Compound & Symmetry & System & Functional & Remark & Result \\
\hline
amorphous Al2O3 film surface with an areal OH density of 7.2/nm² & - & reaction [C4H9O3P]H* + MoF6 → [C4H9O3P]MoF5* + HF at a full inhibitor layer of butylphosphonic acid (bound by BuPO3H2 + OH* → PC4H10O3* + H2O; 5.4 per nm²), less one molecule per cell,, surface cell area 1.11 nm² & HSE06-D3(BJ)//r2SCAN+rVV10 & not checked against measurements; from a constrained structure, not a true saddle; one patch of a glass that a learned potential made; the reference layer relaxed to a lower form; the slab has a lower form & ETS relative to the separated reactants -0.06 eV; activation energy from the adsorbed state 0.84 eV \\
reaction SiCl* → Cl* + Si* on Si-terminated MnP-type RhSi(011) (axes b < a < c) & - & - & r2SCAN+rVV10//rev-vdW-DF2 & not checked against measurements & ΔE of reaction with adsorbates at infinite separation -0.35 eV \\
cerium-doped Pca2_1 ZrO2 (6.25% of cation sites) with the dopants filling neighbouring cation planes perpendicular to the polar c axis successively & - & uniform P → −P switching, polar ↔ spacer layer conversion, unstressed Zr30Ce2O64 cell & HSE06 on r2SCAN+rVV10 geometries & - & calculated energy band gap (at the transition state) 4.08 eV \\
BH3 on an otherwise clean W(110) surface & - & molecular adsorbate, areal density 0.88 nm⁻² & r2SCAN+rVV10 & - & total Bader charge summed over the adsorbate atoms, net of nuclear charge -0.80 e; ΔΦ -0.13 eV \\
one titanium atom on an unsupported 1H-WSe2 monolayer with two neighbouring selenium vacancies on the upper side & - & - & HSE06+rVV10 on r2SCAN+rVV10 geometries & the same calculation in r2SCAN+rVV10 missed its lab check; the top is a crossing of two electronic states & saddle-point energy for permeation relative to the free atom -1.31 eV; relative energy of the pass-through transition state (zero: adatom on pristine sheet) 0.05 eV \\
monoclinic HfO2 & P21/c & Ca at the Hf position, BTE-RTA, T = 300 K, q = -2, n_def = 1e20 cm⁻³, carrier-phonon scattering not included & HSE06 (partly with r2SCAN force constants) + T-matrix and Boltzmann transport & the same calculation in r2SCAN missed its lab check on dopants that give free carriers; the defect's scattering is probably a little low; the host's anharmonic force constants fit less well than usual & phonon frequency at 50% thermal conductivity accumulation 2.2 THz; cutoff phonon mean free path for 50% accumulation of κ_lat 43 nm \\
Al2Au & Fm-3m & substitutional Al on the Au sublattice paired with a single Au vacancy & r2SCAN & not checked against measurements & migration volume ΔVm 4.1 Å3; effective attempt frequency ν* from the Vineyard formula 5.7 THz; magnitude of the imaginary frequency at the saddle point 2.3 THz \\
N,N'-dimethyl-2,4-pentanediimine (enamine) adsorbed on α-cristobalite SiO2(101) with 4.9 single silanols per nm² & - & molecular adsorbate, areal density 0.61 nm⁻² & r2SCAN+rVV10 & at best metastable, as a reacted form is lower in r2SCAN+rVV10 & total Bader charge summed over the adsorbate atoms, net of nuclear charge 0.13 e; vacuum energy level shift on adsorption -0.74 eV \\
O interstitial in an amorphous In-Zn mixed oxide (In:Zn = 1:3 by moles of metal) & - & charge 0, as a peroxide ion, with O bonded to Zn at 1.99 Å, In at 2.20 Å, In at 2.52 Å, and O bonded to Zn at 1.95 Å, In at 2.14 Å & r2SCAN & a learned potential made the glass & oxygen–oxygen bond length 1.491 Å; wavenumber of the highest harmonic normal mode of the defect in a frozen host 873 1/cm; average Bader effective charge of the O in question -0.71 e \\
complexation equilibrium [Ba(H2O)9]²⁺ + C2H3O2⁻ ⇌ [Ba(C2H3O2)(H2O)7]⁺ + 2 H2O in water & - & ligand, in any protonation state: acetate & PBE0-D3(BJ)/SMD//B3LYP-D4 with no outer waters & the same calculation in ωB97M-V/SMD missed its lab check; the method's mean absolute error on like measurements is 8.8 log units & lg K for complex formation at 25 °C 3.9 \\
hydrogen incorporated at one Si lattice site 0.5 Å beneath the Si-terminated (112) surface of WSi2 (tetragonal) & - & H sits at the side of the vacancy, whose formation is included & rev-vdW-DF2 & a whole plane shifted sideways, so it may depend on the slab's size & perpendicular height of hydrogen measured from the outermost atoms of the clean surface 0.12 Å; H displacement from the ideal lattice site 1.62 Å; shortest H–Si distance 1.75 Å; shortest H–W distance 1.88 Å; q_Bader(H) -0.46 e; maximum relaxation distance of any host atom 0.33 Å \\
amorphous 2:1:2 indium-gallium-zinc oxide & - & O atom (bonded to 1 In, 1 Ga and 1 Zn at 1.82 to 2.13 Å), quenched, defect-free, sample ID 2 & r2SCAN & such values missed their lab check; a learned potential made the glass & C_Q(¹⁷O) 5.17 MHz; asymmetry ηQ of the quadrupole coupling tensor 0.52 \\